- amorphous Al2O3 with 7.2 F per nm², reaction Mo(PhEt)2 → Mo(PhEt)* + PhEt (Mo(PhEt)2 = bis(ethylbenzene)molybdenum), 2.22 nm² cell, gas at 10 Pa: transition-state theory on HSE06-D3(BJ)//r2SCAN+rVV10 (remark: r2SCAN+rVV10 missed its lab check on sticking probabilities; a higher saddle may lie on the way; a lower path may exist; a structure isn't fully relaxed; its electronic state is in doubt; one patch of a glass that a learned potential made; the saddle covers only part of the step; the slab has a lower form) log10 of net reaction events per site per second at 150 °C, disregarding competing reactions -17.2, log10 of net reaction events per site per second at 250 °C, disregarding competing reactions -12.9, log10 of net reaction events per site per second at 350 °C, disregarding competing reactions -10.9, log10 of net reaction events per site per second at 450 °C, disregarding competing reactions -9.4
- amorphous Si3N4 with 4.3 NH2 and 4.3 NH per nm², reaction N-H* + HfCp(NMe2)3 → N-Hf(C5H5)(NMe2)2* + HNMe2 (HfCp(NMe2)3 = (cyclopentadienyl)tris(dimethylamido)hafnium) at a full inhibitor layer of octylphosphonic acid (bound by OctPO3H2 + NH2* → PC8H18O3* + NH3; 4.3 per nm²), 1.16 nm² cell, gas at 10 Pa: transition-state theory on r2SCAN+rVV10 (remark: not checked against measurements; from a constrained structure, not a true saddle; its edge-sharing tetrahedra may be unusually reactive; one patch of a glass that a learned potential made; other bonds change too; the final products' energy is unknown; the slab has a lower form; with estimated vibrations) log10 of net reaction events per site per second at 150 °C, disregarding competing reactions -167.8, log10 of net reaction events per site per second at 250 °C, disregarding competing reactions -136.6, log10 of net reaction events per site per second at 350 °C, disregarding competing reactions -115.3
- amorphous Ta2O5 with 4.7 OH per nm², carrying the product of Ru(PhEt)(Et-chd) → RuC8H12* + C8H10* (and then C8H10 leaves to the gas), reaction Ru(Et-chd)* + H2 → RuH(Et-chd·H)*, 1.27 nm² cell, gas at 10 Pa: transition-state theory on r2SCAN+rVV10 (remark: not checked against measurements; a barrierless path may exist; a lower path may exist; includes a rearrangement of the surface; one patch of a glass that a learned potential made; the path runs on past a lower product; the precursor's own reaction is doubtful; the product can fall back, so it assumes a further step that takes 1 s; the slab has a lower form; with estimated vibrations) log10 of net reaction events per site per second at 150 °C, disregarding competing reactions -18.0, log10 of net reaction events per site per second at 250 °C, disregarding competing reactions -16.7, log10 of net reaction events per site per second at 350 °C, disregarding competing reactions -15.9, log10 of net reaction events per site per second at 450 °C, disregarding competing reactions -15.3
- bare W(110) surface, reaction Mo(cht)(CO)3 → Mo(cht)(CO)2* + CO* (Mo(cht)(CO)3 = tricarbonyl(cycloheptatriene)molybdenum) at a full inhibitor layer of butanethiol (bound by BuSH → C4H9S* + ½ H2; 6.1 per nm²), 1.48 nm² cell, gas at 10 Pa: transition-state theory on rev-vdW-DF2//r2SCAN+rVV10 (remark: not checked against measurements; from a constrained structure, not a true saddle; its electronic state is in doubt; the final products' energy is unknown; the inhibitors move aside, over an unknown barrier; with estimated vibrations) log10 of net reaction events per site per second at 150 °C, disregarding competing reactions -97.6, log10 of net reaction events per site per second at 250 °C, disregarding competing reactions -79.8, log10 of net reaction events per site per second at 350 °C, disregarding competing reactions -67.6
- bare Co(0001) surface, reaction CoCp(CO)2 → Co(C5H5)(CO)* + CO* (CoCp(CO)2 = dicarbonyl(cyclopentadienyl)cobalt) at a full inhibitor layer of (dimethylamino)trimethylsilane (bound by SiMe3(NMe2) → SiC5H14N* + ½ H2; 2.0 per nm²), 1.47 nm² cell, gas at 10 Pa: transition-state theory on optB88-vdW//r2SCAN+rVV10 (remark: not checked against measurements; from a constrained structure, not a true saddle; the product can fall back, so it assumes a further step that takes 1 s; with estimated vibrations) log10 of net reaction events per site per second at 150 °C, disregarding competing reactions 2.6, log10 of net reaction events per site per second at 250 °C, disregarding competing reactions 2.2, log10 of net reaction events per site per second at 350 °C, disregarding competing reactions 0.7
- bare Cu(111) surface, reaction Hf(NMe2)4 → Hf(NMe2)3* + NMe2* (Hf(NMe2)4 = tetrakis(dimethylamido)hafnium) at a full inhibitor layer of butyltrihydroxysilane (bound by Si(nBu)(OH)3 → SiC4H11O3* + ½ H2; 5.4 per nm²), 1.48 nm² cell, gas at 10 Pa: transition-state theory on optB88-vdW//r2SCAN+rVV10 (remark: not checked against measurements; a surface atom is drawn up, over an unknown barrier; from a constrained structure, not a true saddle; its electronic state is in doubt; the final products' energy is unknown; the reference layer relaxed to a lower form; with estimated vibrations) log10 of net reaction events per site per second at 150 °C, disregarding competing reactions -40.1, log10 of net reaction events per site per second at 250 °C, disregarding competing reactions -33.5, log10 of net reaction events per site per second at 350 °C, disregarding competing reactions -29.0
- bare Mo(110) surface, reaction AlCl3 → AlCl* + Cl* + Cl*, 1.12 nm² cell, gas at 10 Pa: transition-state theory on optB88-vdW//r2SCAN+rVV10 (remark: r2SCAN+rVV10 missed its lab check on sticking probabilities; an upper limit; no saddle was found) log10 of net reaction events per site per second at 150 °C, disregarding competing reactions 4.3, log10 of net reaction events per site per second at 250 °C, disregarding competing reactions 4.3, log10 of net reaction events per site per second at 350 °C, disregarding competing reactions 4.3, log10 of net reaction events per site per second at 450 °C, disregarding competing reactions 4.2
- bare Ru(0001), reaction Ru(EtCp)2 → C14H17Ru* + H* (by C-H scission; Ru(EtCp)2 = bis(ethylcyclopentadienyl)ruthenium) at a full inhibitor layer of FC6H4NH2 (bound by FC6H4NH2 → C6H5NF* + ½ H2; 2.5 per nm²), 1.57 nm² cell, gas at 10 Pa: transition-state theory on optB88-vdW//r2SCAN+rVV10 (remark: not checked against measurements; assumes that the H is carried off; with estimated vibrations) log10 of net reaction events per site per second at 150 °C, disregarding competing reactions -3.6, log10 of net reaction events per site per second at 250 °C, disregarding competing reactions -3.2, log10 of net reaction events per site per second at 350 °C, disregarding competing reactions -2.9
- bare C54-TiSi2(001), reaction [C2H5O]* + MoCl5 → Cl* + [C2H5O]MoCl4 at a full inhibitor layer of ethanol (bound by EtOH → C2H5O* + H*; 5.1 per nm²), 1.57 nm² cell, gas at 10 Pa: transition-state theory on r2SCAN+rVV10 (remark: not checked against measurements; an unconfirmed saddle; the adsorbed precursor is ionized, so this holds only at about one per cell; the separated products may be too high; the slab has a lower form; with estimated vibrations) log10 of net reaction events per site per second at 250 °C, disregarding competing reactions 2.7, log10 of net reaction events per site per second at 400 °C, disregarding competing reactions 2.1, log10 of net reaction events per site per second at 550 °C, disregarding competing reactions 1.3
- H-covered Si$_{0.5}$Ge$_{0.5}$(100)-(2×1) in which both atoms of every dimer carry one H each, reaction MoOCl4 → MoCl4* + O*, 1.22 nm² cell, gas at 10 Pa: transition-state theory on rev-vdW-DF2//r2SCAN+rVV10 (remark: this method missed its lab check on sticking probabilities; a higher saddle may lie on the way; an electron probably moves on adsorption; one random arrangement of the alloy; other bonds change too; the product can fall back, so it assumes a further step that takes 1 s; with estimated vibrations) log10 of net reaction events per site per second at 150 °C, disregarding competing reactions -2.5, log10 of net reaction events per site per second at 250 °C, disregarding competing reactions -3.4, log10 of net reaction events per site per second at 350 °C, disregarding competing reactions -4.8, log10 of net reaction events per site per second at 450 °C, disregarding competing reactions -5.8
- amorphous HfO2 with 6.7 OH per nm², reaction O-[C6H15Si]* + Hf(NMe2)4 → O-Hf(NMe2)3* + [C6H15Si]NMe2 (Hf(NMe2)4 = tetrakis(dimethylamido)hafnium) at a full inhibitor layer of butyl(dimethylamino)dimethylsilane (bound by SiMe2(nBu)(NMe2) + H* → SiC6H15* + C2H7N; 2.5 per nm²), 1.19 nm² cell, gas at 10 Pa: transition-state theory on ωB97M-V//r2SCAN+rVV10 (remark: not checked against measurements; from a constrained structure, not a true saddle; one patch of a glass that a learned potential made; the final products' energy is unknown; with estimated vibrations) log10 of net reaction events per site per second at 150 °C, disregarding competing reactions -47.5, log10 of net reaction events per site per second at 250 °C, disregarding competing reactions -39.9, log10 of net reaction events per site per second at 350 °C, disregarding competing reactions -34.8
- bare TiN(100) slab, reaction [C4H9S]* + AlH3(NMe3) → H* + [C4H9S]AlH2(NMe3) (AlH3(NMe3) = trihydrido(trimethylamine)aluminium) at a full inhibitor layer of butanethiol (bound by BuSH → C4H9S* + ½ H2; 5.6 per nm²), 1.78 nm² cell, gas at 10 Pa: transition-state theory on r2SCAN+rVV10 (remark: not checked against measurements; a higher saddle may lie on the way; from a constrained structure, not a true saddle; other bonds change too; the reference layer relaxed to a lower form; the top is only an upper limit; the top may be a constrained point on the way into the layer; with estimated vibrations) log10 of net reaction events per site per second at 150 °C, disregarding competing reactions -17.4, log10 of net reaction events per site per second at 250 °C, disregarding competing reactions -14.0, log10 of net reaction events per site per second at 350 °C, disregarding competing reactions -11.7
- hydroxylated rutile SnO$_{2}$(110) surface, terminal OH density 4.7 nm⁻² and bridging OH density 4.7 nm⁻², reaction O-H* + Ru(tmm)(CO)3 → O-Ru(CO)3(tmm·H)* (Ru(tmm)(CO)3 = tricarbonyl(trimethylenemethane)ruthenium), 1.29 nm² cell, gas at 10 Pa: transition-state theory on rev-vdW-DF2//r2SCAN+rVV10 (remark: this method missed its lab check on sticking probabilities; a lower path may exist; other bonds change too; sensitive to the slab's thickness; the product can fall back, so it assumes a further step that takes 1 s) log10 of net reaction events per site per second at 150 °C, disregarding competing reactions -13.5, log10 of net reaction events per site per second at 250 °C, disregarding competing reactions -13.5, log10 of net reaction events per site per second at 350 °C, disregarding competing reactions -13.6, log10 of net reaction events per site per second at 450 °C, disregarding competing reactions -13.6
- a-SiO$_{2}$ (4.1 OH/nm²), reaction [C6H5O]* + MoO2Cl2 → Cl* + [C6H5O]MoO2Cl at a full inhibitor layer of phenol (bound by phenol + OH* → C6H5O* + H2O; 4.1 per nm²), less one molecule per cell,, 1.45 nm² cell, gas at 10 Pa: transition-state theory on r2SCAN+rVV10 (remark: not checked against measurements; one patch of a glass that a learned potential made; the slab has a lower form; with estimated vibrations) log10 of net reaction events per site per second at 250 °C, disregarding competing reactions -13.0, log10 of net reaction events per site per second at 400 °C, disregarding competing reactions -10.3, log10 of net reaction events per site per second at 550 °C, disregarding competing reactions -8.5
- wurtzite CoO(0001) with 5.7 bridging OH per nm² (a model of native cobalt oxide), reaction C3H9Si* + H2 → C3H10Si + H* at a full inhibitor layer of (dimethylamino)trimethylsilane (bound by SiMe3(NMe2) + H* → SiC3H9* + C2H7N; 2.8 per nm²), 1.40 nm² cell, gas at 10 Pa: transition-state theory on HSE06-D3(BJ)//r2SCAN+rVV10 (remark: r2SCAN+rVV10 missed its lab check on layers' densities and losses; with estimated vibrations) log10 of net reaction events per site per second at 150 °C, disregarding competing reactions -15.3, log10 of net reaction events per site per second at 250 °C, disregarding competing reactions -11.8, log10 of net reaction events per site per second at 350 °C, disregarding competing reactions -9.4, log10 of net reaction events per site per second at 450 °C, disregarding competing reactions -7.7
- Si(110), with one H on each top Si atom, reaction Si-H* + Ge2H6 → Si-GeH2(GeH3)* + H2, 1.25 nm² cell, gas at 10 Pa: transition-state theory on r2SCAN+rVV10 (remark: this method missed its lab check on sticking probabilities; a lower path may exist; with estimated vibrations) log10 of net reaction events per site per second at 150 °C, disregarding competing reactions -26.4, log10 of net reaction events per site per second at 250 °C, disregarding competing reactions -21.1, log10 of net reaction events per site per second at 350 °C, disregarding competing reactions -17.5, log10 of net reaction events per site per second at 450 °C, disregarding competing reactions -14.8
- disordered RuO2 layer on Ru(0001), with 3.8 OH per nm² (a model of ruthenium's native oxide), reaction O-H* + Ru(tmm)(CO)3 → O-Ru(CO)3(tmm·H)* (Ru(tmm)(CO)3 = tricarbonyl(trimethylenemethane)ruthenium) at a full inhibitor layer of pyridine (bound by pyridine → pyridine*; 1.9 per nm²), less one molecule per cell,, 1.57 nm² cell, gas at 10 Pa: transition-state theory on rev-vdW-DF2//r2SCAN+rVV10 (remark: not checked against measurements; from a constrained structure, not a true saddle; its electronic state is in doubt; one patch of a glass that a learned potential made; other bonds change too; the product can fall back, so it assumes a further step that takes 1 s; the true top may be higher; with estimated vibrations) log10 of net reaction events per site per second at 150 °C, disregarding competing reactions -3.2, log10 of net reaction events per site per second at 250 °C, disregarding competing reactions -5.2, log10 of net reaction events per site per second at 350 °C, disregarding competing reactions -6.6
- monoclinic ZrO$_{2}$($\bar{1}$11) terminated by 4.5 bridging OH per nm² and carrying the product of the step O-H* + MoOCl$_{4}$ → O-MoOCl$_{3}$* + HCl, reaction MoOCl3* + H2 → MoHOCl2* + HCl, 1.33 nm² cell, gas at 10 Pa: transition-state theory on rev-vdW-DF2//r2SCAN+rVV10 (remark: not checked against measurements) log10 of net reaction events per site per second at 150 °C, disregarding competing reactions -11.5, log10 of net reaction events per site per second at 250 °C, disregarding competing reactions -8.8, log10 of net reaction events per site per second at 350 °C, disregarding competing reactions -7.0, log10 of net reaction events per site per second at 450 °C, disregarding competing reactions -5.7
- clean WC(0001) (W-terminated), reaction MoO2Cl2 → MoOCl* + O* + Cl* (in which further bonds part too), 0.88 nm² cell, gas at 10 Pa: transition-state theory on r2SCAN+rVV10 (remark: this method missed its lab check on sticking probabilities; a bond of the adsorbed molecule is much longer than in the gas; a lower path may exist; a lower, reacted state exists; a structure isn't fully relaxed; other bonds change too; with estimated vibrations) log10 of net reaction events per site per second at 150 °C, disregarding competing reactions -2.7, log10 of net reaction events per site per second at 250 °C, disregarding competing reactions 0.2, log10 of net reaction events per site per second at 350 °C, disregarding competing reactions 2.2, log10 of net reaction events per site per second at 450 °C, disregarding competing reactions 3.5
- AlN(0001), with NH2 on three in four of the top Al atoms and NH3 on the rest, carrying the product of Mo(PhEt)2 → Mo(PhEt)* + PhEt, reaction Mo(PhEt)* + H2 → Mo(H2)* + PhEt (with the co-reactant's H-H bond parted), 1.00 nm² cell, gas at 10 Pa: transition-state theory on r2SCAN+rVV10 (remark: not checked against measurements; a lower path may exist; from a constrained structure, not a true saddle; its electronic state is in doubt; the polar slab has an unscreened field; the precursor's own reaction is doubtful; with estimated vibrations) log10 of net reaction events per site per second at 150 °C, disregarding competing reactions -9.9, log10 of net reaction events per site per second at 250 °C, disregarding competing reactions -6.2, log10 of net reaction events per site per second at 350 °C, disregarding competing reactions -3.7, log10 of net reaction events per site per second at 450 °C, disregarding competing reactions -2.0
- amorphous WO3 with 4.1 OH per nm² (a model of tungsten's native oxide), carrying the product of O-H* + Ru(dmpd)2 → O-Ru(dmpd)* + Hdmpd, reaction Ru(dmpd)* + H2 → RuH(dmpd)* + H* (with that H on an atom that held the fragment), 1.46 nm² cell, gas at 10 Pa: transition-state theory on optB88-vdW//r2SCAN+rVV10 (remark: not checked against measurements; an unconfirmed saddle; one patch of a glass that a learned potential made; the path was followed in a higher electronic state; the precursor's own reaction is doubtful; the product can fall back, so it assumes a further step that takes 1 s; with estimated vibrations) log10 of net reaction events per site per second at 150 °C, disregarding competing reactions -19.0, log10 of net reaction events per site per second at 250 °C, disregarding competing reactions -17.4, log10 of net reaction events per site per second at 350 °C, disregarding competing reactions -16.3, log10 of net reaction events per site per second at 450 °C, disregarding competing reactions -15.5
- a-InGaZnO$_{4}$ (6.9 OH/nm²), reaction O-H* + Ru(EtCp)2 → O-Ru(EtCp)* + EtCpH (Ru(EtCp)2 = bis(ethylcyclopentadienyl)ruthenium) at a full inhibitor layer of aniline (bound by aniline + OH* → C6H6N* + H2O; 4.3 per nm²), less one molecule per cell,, 1.16 nm² cell, gas at 10 Pa: transition-state theory on r2SCAN+rVV10 (remark: not checked against measurements; a spectator ligand has slipped on or left its metal; an upper limit; assumes that the by-product leaves freely; crowded by its periodic images; from a constrained structure, not a true saddle; one patch of a glass that a learned potential made; the final products' energy is unknown; the slab has a lower form; with estimated vibrations) log10 of net reaction events per site per second at 150 °C, disregarding competing reactions -33.3, log10 of net reaction events per site per second at 250 °C, disregarding competing reactions -27.2, log10 of net reaction events per site per second at 350 °C, disregarding competing reactions -23.1